LiCdBi [F4̄3m, cubic] was studied in GGA-PBEsol, where its αK_T (PBEsol, 300 K) equals 1.87 MPa/K and its adiabatic compression heating coefficient at 300 K calculated with PBEsol equals 10.2 K/GPa.

LaTh₂ [P3̄m1, trigonal] was studied in r²SCAN, where its mean atomic volume equals 33 Å³/atom.

LuThB₄ [P6/mmm, hexagonal] was studied in GGA-PBEsol, where its magnetic moment equals 0.0 Bohr magnetons per atom.

Mo₂Tc₅BeB₂ [P4/mbm, tetragonal] was studied in a learned potential, on a structure that the potential relaxed and DFT didn't, where its V_MLIP (MLIP-relaxed geometry, not DFT-relaxed) equals 12.12 Å³/atom, its MLIP formation energy (MLIP-relaxed structure, no DFT relaxation) equals -0.178 eV per atom and its ML-potential decomposition energy (negative if stable, structure relaxed by the potential and not by DFT) equals 128 meV/atom.

Within LDA against the same mixture, La₃YI₂O₁₂Cl₂ [P2₁2₁2, orthorhombic] (compare: mixture) is found to have an energy above the competing phase assemblage in the local-density approximation of 23 meV/atom.

LiBeSb [P6₃mc, hexagonal] was studied in r2SCAN, of the electrons alone, where its refr. index equals 3.423 and its birefringence δ equals 0.126.

Within GGA-PBEsol, Ba2HfTiO6 [Fm-3m] is found to have a high-frequency dielectric constant of 5.57, a minimum optical phonon frequency at q = 0 of 117 cm^-1, a highest zone-centre vibrational frequency including the LO shift of 784 cm^-1 and an average frequency of the IR-active modes of 145 cm^-1.

Within r2SCAN+rVV10, InSiSe3 [R-3] is found to have a magnetic moment of 0.0 Bohr magnetons per atom.

Within r²SCAN, ScZrN₂ [P4/mmm, tetragonal] is found to have a mass density of 5.83 g/cc, an energy above the lowest-energy combination of other phases of -7 meV/atom, an atomisation energy per atom of 6.93 eV per atom and an electronic density of states at the Fermi level N(EF) of 0.21 per eV per atom.

Within r²SCAN, AgScSe₂ [R3m, rhombohedral] is found to have a magnetic moment of 0.0 Bohr magnetons per atom.

Within HSE, CsHgSO4 [C2/m] is found to have a theoretical minimum vertical gap between the valence and conduction bands of 4.77 eV.

Na₂UO₄ (sodium monouranate) [Cmmm, orthorhombic] was studied in r2SCAN+rVV10, where its mass density equals 5.23 g/cc, its energy above the lowest-energy combination of other phases equals 70 meV/atom and its atomisation energy per atom equals 5.57 eV per atom. In the lab, it shows a density of 5.71 g/cm³ (orthorhombic).

Within r²SCAN, Sr₃InAs₃ [Pnma, orthorhombic] is found to have a mass density of 4.80 g/cc, an energy above the lowest-energy combination of other phases of -29 meV/atom and an atomisation energy per atom of 3.55 eV per atom.

CsInBr₃ [P2₁/c, monoclinic] was studied in r2SCAN+rVV10, where its mass density equals 4.00 g/cc, its energy above the lowest-energy combination of other phases equals 43 meV/atom and its atomisation energy per atom equals 2.97 eV per atom.

BaBeCl₄ [I4₁/a, tetragonal] was studied in time-dependent LDA, where its energy loss at the strongest EEL peak by time-dependent density functional theory equals 23.7 eV.

Within r²SCAN, ThBeGe [P6̄m2, hexagonal] is found to have a r2SCAN resistivity of a square wire of width 8 nm at 300 K of 55.5 micro-ohm cm.

Within r²SCAN, Co2NiBe3 [P-3m1] (remark: the magnetic order is undecided) is found to have a largest atom-resolved magnetic moment of 0.24 Bohr magnetons, a μ_0M_s of 0.00 T, a magnitude of the spin polarization at the Fermi level of 0.0 % and an energy of the lowest non-ferromagnetic order relative to the ferromagnetic state of -1 meV per magnetic atom.

moschelite (HgI) [I4/mmm] was studied in rev-vdW-DF2, where its enthalpy of formation equals -0.2 eV per atom. When HgI (I4/mmm) is measured, the formation enthalpy is -121.34 kJ/mol for Hg2I2, or -0.3144 eV/atom (298 K).

SrCo₂Ge₂ [I4/mmm, tetragonal] was studied in r²SCAN, where its magnetic moment equals 0.0 Bohr magnetons per atom.

Within r²SCAN, Si₂B₃O₄N₃ [P1, triclinic] is found to have an enthalpy of formation of -2.2 eV per atom.

Within r2SCAN+rVV10, CaHg₂Cl₆ [C2/m, monoclinic] is found to have an enthalpy of formation of -1.5 eV per atom.

Within r²SCAN, Ra₂Rh₅B₄ [Fmmm, orthorhombic] is found to have an enthalpy of formation of -0.4 eV per atom.

Ti₄AlPN₂ [P6̄m2, hexagonal] was studied in r²SCAN, where its r2SCAN resistivity of a square wire of width 8 nm at 300 K equals 42.8 micro-ohm cm.

Within r2SCAN with independent particles and HSE06's gap, where absorption reaches 1 per μm, vacancy-ordered double perovskite Cs2PdBr6 [Fm-3m] (gap: HSE06, wavelength: 589, thickness: 500) (remark: by direct transitions alone, 0.53 eV above the indirect gap) is found to have a photon energy at which the absorption coefficient reaches 1 μm⁻¹ of 2.17 eV.